Computed values

r2SCAN meta-GGA run on SnInAu4Sb2 (I4/mmm, no. 139) finished: energy of formation = -0.09 eV per atom
r2SCAN+rVV10 run on Pa3NaCs4Se8 (R-3m, no. 166) finished: energy of formation = -1.59 eV per atom